Calculated properties

According to transition-state theory with Eckart tunneling on r²SCAN-D4//ωB97X-D3(BJ) (ωB97X-V for some structures), the gas-phase reaction MoO2(acac)2 + SiH3NHSiH3 → MoO2(N(SiH3)2)(acac) + Hacac (second reactant: a molecular model of an imide bridge; surface modeled: silicon nitride; Hacac: acetylacetone (enol), acac: acetylacetonate) (remark: not checked against measurements) has a log10 k at 100 °C (high-pressure limit, k in cm³ molecule⁻¹ s⁻¹) of -18.4, a log10 k at 200 °C (high-pressure limit, k in cm³ molecule⁻¹ s⁻¹) of -17.8, a log10 k at 300 °C (high-pressure limit, k in cm³ molecule⁻¹ s⁻¹) of -17.4 and a log10 k at 400 °C (high-pressure limit, k in cm³ molecule⁻¹ s⁻¹) of -17.1.
According to transition-state theory with Eckart tunneling on r²SCAN-D4//ωB97X-D3(BJ), the gas-phase protolysis Rh(CH2CHCHCH2)Cp + HCl → Rh(CH2CHCHCH2)Cl + CpH (remark: the same calculation in ωB97M-V missed its lab check on rates; part of the path wasn't followed, so the barrier may be higher) has a log10 k at 100 °C (high-pressure limit, k in cm³ molecule⁻¹ s⁻¹) of -25.1, a log10 k at 200 °C (high-pressure limit, k in cm³ molecule⁻¹ s⁻¹) of -22.6, a log10 k at 300 °C (high-pressure limit, k in cm³ molecule⁻¹ s⁻¹) of -20.9 and a log10 k at 400 °C (high-pressure limit, k in cm³ molecule⁻¹ s⁻¹) of -19.7.
According to transition-state theory with Eckart tunneling on PBE0-D3(BJ)//ωB97X-D3(BJ), the gas-phase ligand exchange TiCpCl3 + SiH3N(CH3)2 → Ti(N(CH3)2)CpCl2 + SiH3Cl (remark: not checked against measurements) has a log10 k at 100 °C (high-pressure limit, k in cm³ molecule⁻¹ s⁻¹) of -25.9, a log10 k at 200 °C (high-pressure limit, k in cm³ molecule⁻¹ s⁻¹) of -24.0, a log10 k at 300 °C (high-pressure limit, k in cm³ molecule⁻¹ s⁻¹) of -22.8 and a log10 k at 400 °C (high-pressure limit, k in cm³ molecule⁻¹ s⁻¹) of -21.9.
At the transition-state theory with Eckart tunneling on ωB97M-V//ωB97X-D3(BJ) level, the formation of Ti(N(CH3)2)(CH3)Cl2 and SiH3Cl from Ti(CH3)Cl3 and SiH3N(CH3)2 by gas-phase ligand exchange (remark: not checked against measurements) shows a log10 k at 100 °C (high-pressure limit, k in cm³ molecule⁻¹ s⁻¹) of -21.2, a log10 k at 200 °C (high-pressure limit, k in cm³ molecule⁻¹ s⁻¹) of -20.1, a log10 k at 300 °C (high-pressure limit, k in cm³ molecule⁻¹ s⁻¹) of -19.4 and a log10 k at 400 °C (high-pressure limit, k in cm³ molecule⁻¹ s⁻¹) of -18.8.
At the transition-state theory with Eckart tunneling on ωB97M-V//ωB97X-D3(BJ) level, the gas-phase abstraction Pt(MeCp)(CH3)3 + O → Pt(MeCp)(CH2)(CH3)2 + OH (remark: not checked against measurements) shows a log10 k at 100 °C (high-pressure limit, k in cm³ molecule⁻¹ s⁻¹) of -12.7, a log10 k at 200 °C (high-pressure limit, k in cm³ molecule⁻¹ s⁻¹) of -12.6, a log10 k at 300 °C (high-pressure limit, k in cm³ molecule⁻¹ s⁻¹) of -12.5 and a log10 k at 400 °C (high-pressure limit, k in cm³ molecule⁻¹ s⁻¹) of -12.4.
According to transition-state theory with Eckart tunneling on PBE0-D3(BJ)//ωB97X-D3(BJ), the ligand-exchange pathway from RuCl4 + AlI3 to RuCl3I + AlClI2 in the gas phase (remark: not checked against measurements; in ωB97M-V at 300 °C it's limited by collisions, so only an upper bound; a ground state's spin is unsure; overstated, as the saddle lies below the reactants) has a log10 k at 100 °C (high-pressure limit, k in cm³ molecule⁻¹ s⁻¹) of -9.7, a log10 k at 200 °C (high-pressure limit, k in cm³ molecule⁻¹ s⁻¹) of -9.7, a log10 k at 300 °C (high-pressure limit, k in cm³ molecule⁻¹ s⁻¹) of -9.7 and a log10 k at 400 °C (high-pressure limit, k in cm³ molecule⁻¹ s⁻¹) of -9.6.
According to transition-state theory with Eckart tunneling on PBE0-D3(BJ)//ωB97X-D3(BJ), the gas-phase oxidative-addition pathway from IrH(PF3)3 + SiH2Cl2 to IrH(SiH2Cl)Cl(PF3)3 (remark: the same calculation in ωB97M-V missed its lab check on rates; may be far slower at low pressure) has a log10 k at 100 °C (high-pressure limit, k in cm³ molecule⁻¹ s⁻¹) of -17.8, a log10 k at 200 °C (high-pressure limit, k in cm³ molecule⁻¹ s⁻¹) of -17.5, a log10 k at 300 °C (high-pressure limit, k in cm³ molecule⁻¹ s⁻¹) of -17.3 and a log10 k at 400 °C (high-pressure limit, k in cm³ molecule⁻¹ s⁻¹) of -17.2.
According to transition-state theory with Eckart tunneling on CCSD(T)//ωB97X-D3(BJ), the protolytic elimination of CH4 from Ti(CH3)Cl3 + HCOOH to form Ti(HCOO)Cl3 in the gas phase (remark: the same calculation in ωB97M-V missed its lab check on rates; its basis overbinds saddles with such heavy atoms, so the barrier is probably too low) has a log10 k at 100 °C (high-pressure limit, k in cm³ molecule⁻¹ s⁻¹) of -19.1, a log10 k at 200 °C (high-pressure limit, k in cm³ molecule⁻¹ s⁻¹) of -18.3, a log10 k at 300 °C (high-pressure limit, k in cm³ molecule⁻¹ s⁻¹) of -17.8 and a log10 k at 400 °C (high-pressure limit, k in cm³ molecule⁻¹ s⁻¹) of -17.4.
According to transition-state theory with Eckart tunneling on ωB97M-V//ωB97X-D3(BJ), the gas-phase reaction of PtF6 with HN(CH3)2 to form Pt(N(CH3)2)F5 by proton transfer and HF elimination (remark: this method missed its lab check on rates; in ωB97M-V at 300 °C it's limited by collisions, so only an upper bound; needs a change of spin, so may be far slower; overstated, as the saddle lies below the reactants; strong spin-orbit coupling is left out) has a log10 of the HPL rate coefficient (cm³ molecule⁻¹ s⁻¹) on the triplet PES at 100 °C of -9.5, a log10 of the HPL rate coefficient (cm³ molecule⁻¹ s⁻¹) on the triplet PES at 200 °C of -9.4, a log10 of the HPL rate coefficient (cm³ molecule⁻¹ s⁻¹) on the triplet PES at 300 °C of -9.4 and a log10 of the HPL rate coefficient (cm³ molecule⁻¹ s⁻¹) on the triplet PES at 400 °C of -9.3.
According to transition-state theory with Eckart tunneling on r²SCAN-D4//ωB97X-D3(BJ), the protolytic elimination of HCl from VOCl3 + H2O2 to form VO(OOH)Cl2 in the gas phase (remark: the same calculation in ωB97M-V missed its lab check on rates) has a log10 k at 100 °C (high-pressure limit, k in cm³ molecule⁻¹ s⁻¹) of -18.0, a log10 k at 200 °C (high-pressure limit, k in cm³ molecule⁻¹ s⁻¹) of -17.3, a log10 k at 300 °C (high-pressure limit, k in cm³ molecule⁻¹ s⁻¹) of -16.7 and a log10 k at 400 °C (high-pressure limit, k in cm³ molecule⁻¹ s⁻¹) of -16.3.
At the transition-state theory with Eckart tunneling on r²SCAN-D4//ωB97X-D3(BJ) level, the gas-phase reaction Nb((CH3)3CN)(N(CH3)2)3 + BH3 ⟶ NbH(BH2NC(CH3)3)(N(CH3)2)3, an addition (remark: not checked against measurements; in ωB97M-V at 300 °C it's limited by collisions, so only an upper bound; part of the path wasn't followed, so the barrier may be higher; a lower saddle may exist; overstated, as the saddle lies below the reactants; may be far slower at low pressure; the pair may be trapped as a complex) shows a log10 k at 100 °C (high-pressure limit, k in cm³ molecule⁻¹ s⁻¹) of -9.2, a log10 k at 200 °C (high-pressure limit, k in cm³ molecule⁻¹ s⁻¹) of -9.2, a log10 k at 300 °C (high-pressure limit, k in cm³ molecule⁻¹ s⁻¹) of -9.1 and a log10 k at 400 °C (high-pressure limit, k in cm³ molecule⁻¹ s⁻¹) of -9.1.
According to transition-state theory with Eckart tunneling on r²SCAN-D4//ωB97X-D3(BJ), the gas-phase protolysis Ti(CH3CH(CH3)O)4 + N2H4 → Ti(CH3CH(CH3)O)3(NH2NH) + CH3CH(CH3)OH (remark: the same calculation in ωB97M-V missed its lab check on rates) has a log10 k at 100 °C (high-pressure limit, k in cm³ molecule⁻¹ s⁻¹) of -19.1, a log10 k at 200 °C (high-pressure limit, k in cm³ molecule⁻¹ s⁻¹) of -18.3, a log10 k at 300 °C (high-pressure limit, k in cm³ molecule⁻¹ s⁻¹) of -17.7 and a log10 k at 400 °C (high-pressure limit, k in cm³ molecule⁻¹ s⁻¹) of -17.3.
At the transition-state theory with Eckart tunneling on r²SCAN-D4//ωB97X-D3(BJ) level, the gas-phase ligand exchange Ni(Me-amd)2 + SiH2Cl2 → Ni(Me-amd)Cl + SiH2ClN(C(CH3)(NCH3))(CH3) (Me-amd: N,N'-dimethylacetamidinate) (remark: not checked against measurements; spin-contaminated; part of the path wasn't followed, so the barrier may be higher; needs a change of spin, so may be far slower; overstated, as the saddle lies below the reactants) shows a log10 k (k in cm³ molecule⁻¹ s⁻¹, 100 °C, singlet path, high-pressure limit) of -14.4, a log10 k (k in cm³ molecule⁻¹ s⁻¹, 200 °C, singlet path, high-pressure limit) of -14.6, a log10 k (k in cm³ molecule⁻¹ s⁻¹, 300 °C, singlet path, high-pressure limit) of -14.7 and a log10 k (k in cm³ molecule⁻¹ s⁻¹, 400 °C, singlet path, high-pressure limit) of -14.7.
At the transition-state theory with Eckart tunneling on PBE0-D3(BJ)//ωB97X-D3(BJ) level, the gas-phase ligand exchange Hf(N(CH3)2)3Cp + Al(CH3)3 → Hf(N(CH3)2)2(CH3)Cp + Al(N(CH3)2)(CH3)2 (remark: not checked against measurements; part of the path wasn't followed, so the barrier may be higher; overstated, as the saddle lies below the reactants) shows a log10 k at 100 °C (high-pressure limit, k in cm³ molecule⁻¹ s⁻¹) of -15.0, a log10 k at 200 °C (high-pressure limit, k in cm³ molecule⁻¹ s⁻¹) of -15.3, a log10 k at 300 °C (high-pressure limit, k in cm³ molecule⁻¹ s⁻¹) of -15.4 and a log10 k at 400 °C (high-pressure limit, k in cm³ molecule⁻¹ s⁻¹) of -15.4.
According to transition-state theory with Eckart tunneling on r²SCAN-D4//ωB97X-D3(BJ), the gas-phase protolysis Ru(C2H5)Cp(CO)2 + CH3CH2OH → Ru(CH3CH2O)Cp(CO)2 + C2H6 (remark: the same calculation in ωB97M-V missed its lab check on rates) has a log10 k at 100 °C (high-pressure limit, k in cm³ molecule⁻¹ s⁻¹) of -39.6, a log10 k at 200 °C (high-pressure limit, k in cm³ molecule⁻¹ s⁻¹) of -34.5, a log10 k at 300 °C (high-pressure limit, k in cm³ molecule⁻¹ s⁻¹) of -31.2 and a log10 k at 400 °C (high-pressure limit, k in cm³ molecule⁻¹ s⁻¹) of -28.8.
At the transition-state theory with Eckart tunneling on PBE0-D3(BJ)//ωB97X-D3(BJ) level, the gas-phase protolysis Si(CH3)3(N(CH3)2) + CH3C(O)OH → Si(CH3)3(OC(CH3)(O)) + HN(CH3)2 (remark: the same calculation in ωB97M-V missed its lab check on rates; overstated, as the saddle lies below the reactants) shows a log10 k at 100 °C (high-pressure limit, k in cm³ molecule⁻¹ s⁻¹) of -18.5, a log10 k at 200 °C (high-pressure limit, k in cm³ molecule⁻¹ s⁻¹) of -18.0, a log10 k at 300 °C (high-pressure limit, k in cm³ molecule⁻¹ s⁻¹) of -17.7 and a log10 k at 400 °C (high-pressure limit, k in cm³ molecule⁻¹ s⁻¹) of -17.5.
At the transition-state theory with Eckart tunneling on PBE0-D3(BJ)//ωB97X-D3(BJ) level, the abstraction reaction Al(C2H5)3 + CF3 → Al(C2H4)(C2H5)2 + CHF3 in the gas phase shows a log10 k at 100 °C (high-pressure limit, k in cm³ molecule⁻¹ s⁻¹) of -15.8, a log10 k at 200 °C (high-pressure limit, k in cm³ molecule⁻¹ s⁻¹) of -15.6, a log10 k at 300 °C (high-pressure limit, k in cm³ molecule⁻¹ s⁻¹) of -15.4 and a log10 k at 400 °C (high-pressure limit, k in cm³ molecule⁻¹ s⁻¹) of -15.2.
At the transition-state theory with Eckart tunneling on PW6B95-D3(BJ)//ωB97X-D3(BJ) level, the ligand-exchange pathway from Ir(CH3)3F3 + Al(CH3)3 to Ir(CH3)4F2 + Al(CH3)2F in the gas phase (remark: not checked against measurements; part of the path wasn't followed, so the barrier may be higher; overstated, as the saddle lies below the reactants; the pair may be trapped as a complex; strong spin-orbit coupling is left out) shows a log10 k at 100 °C (high-pressure limit, k in cm³ molecule⁻¹ s⁻¹) of -9.5, a log10 k at 200 °C (high-pressure limit, k in cm³ molecule⁻¹ s⁻¹) of -9.5, a log10 k at 300 °C (high-pressure limit, k in cm³ molecule⁻¹ s⁻¹) of -9.9 and a log10 k at 400 °C (high-pressure limit, k in cm³ molecule⁻¹ s⁻¹) of -10.5.
According to transition-state theory with Eckart tunneling on PW6B95-D3(BJ)//ωB97X-D3(BJ), the gas-phase abstraction Sn(CH3)4 + H → Sn(CH2)(CH3)3 + H2 has a log10 k at 100 °C (high-pressure limit, k in cm³ molecule⁻¹ s⁻¹) of -14.1, a log10 k at 200 °C (high-pressure limit, k in cm³ molecule⁻¹ s⁻¹) of -13.3, a log10 k at 300 °C (high-pressure limit, k in cm³ molecule⁻¹ s⁻¹) of -12.7 and a log10 k at 400 °C (high-pressure limit, k in cm³ molecule⁻¹ s⁻¹) of -12.2.
At the transition-state theory with Eckart tunneling on PW6B95-D3(BJ)//ωB97X-D3(BJ) level, the protolytic elimination of H2 from GeH4 + CH3CH(CH3)OH to form GeH3OCH(CH3)2 in the gas phase (remark: the same calculation in ωB97M-V missed its lab check on rates) shows a log10 k at 100 °C (high-pressure limit, k in cm³ molecule⁻¹ s⁻¹) of -37.8, a log10 k at 200 °C (high-pressure limit, k in cm³ molecule⁻¹ s⁻¹) of -32.8, a log10 k at 300 °C (high-pressure limit, k in cm³ molecule⁻¹ s⁻¹) of -29.4 and a log10 k at 400 °C (high-pressure limit, k in cm³ molecule⁻¹ s⁻¹) of -27.0.
According to transition-state theory with Eckart tunneling on PW6B95-D3(BJ)//ωB97X-D3(BJ), the protolytic elimination of HCl from HfCl4 + HBr to form HfBrCl3 in the gas phase (remark: the same calculation in ωB97M-V missed its lab check on rates) has a log10 k at 100 °C (high-pressure limit, k in cm³ molecule⁻¹ s⁻¹) of -16.3, a log10 k at 200 °C (high-pressure limit, k in cm³ molecule⁻¹ s⁻¹) of -15.5, a log10 k at 300 °C (high-pressure limit, k in cm³ molecule⁻¹ s⁻¹) of -15.0 and a log10 k at 400 °C (high-pressure limit, k in cm³ molecule⁻¹ s⁻¹) of -14.5.
At the transition-state theory with Eckart tunneling on ωB97M-V//ωB97X-D3(BJ) level, the ligand-exchange pathway from BHBr2 + SiH4 to BH2Br + SiH3Br in the gas phase (remark: not checked against measurements) shows a log10 k at 100 °C (high-pressure limit, k in cm³ molecule⁻¹ s⁻¹) of -23.3, a log10 k at 200 °C (high-pressure limit, k in cm³ molecule⁻¹ s⁻¹) of -21.1, a log10 k at 300 °C (high-pressure limit, k in cm³ molecule⁻¹ s⁻¹) of -19.7 and a log10 k at 400 °C (high-pressure limit, k in cm³ molecule⁻¹ s⁻¹) of -18.7.
At the transition-state theory with Eckart tunneling on ωB97M-V//ωB97X-D3(BJ) level, the gas-phase oxidative addition WCp2 + H2S → WHCp2(SH) (remark: this method missed its lab check on rates; part of the path wasn't followed, so the barrier may be higher; needs a change of spin, so may be far slower; may be far slower at low pressure; a path in another spin may be far faster; strong spin-orbit coupling is left out) shows a log10 of the HPL rate coefficient (cm³ molecule⁻¹ s⁻¹) on the triplet PES at 100 °C of -18.7, a log10 of the HPL rate coefficient (cm³ molecule⁻¹ s⁻¹) on the triplet PES at 200 °C of -17.5, a log10 of the HPL rate coefficient (cm³ molecule⁻¹ s⁻¹) on the triplet PES at 300 °C of -16.7 and a log10 of the HPL rate coefficient (cm³ molecule⁻¹ s⁻¹) on the triplet PES at 400 °C of -16.0.
According to transition-state theory with Eckart tunneling on PW6B95-D3(BJ)//ωB97X-D3(BJ), the gas-phase oxidative-addition pathway from Mo(C6H6)(CO)2 + CH3OH to MoH(C6H6)(CH3O)(CO)2 (remark: the same calculation in ωB97M-V missed its lab check on rates; may be far slower at low pressure) has a log10 k at 100 °C (high-pressure limit, k in cm³ molecule⁻¹ s⁻¹) of -18.7, a log10 k at 200 °C (high-pressure limit, k in cm³ molecule⁻¹ s⁻¹) of -17.8, a log10 k at 300 °C (high-pressure limit, k in cm³ molecule⁻¹ s⁻¹) of -17.2 and a log10 k at 400 °C (high-pressure limit, k in cm³ molecule⁻¹ s⁻¹) of -16.7.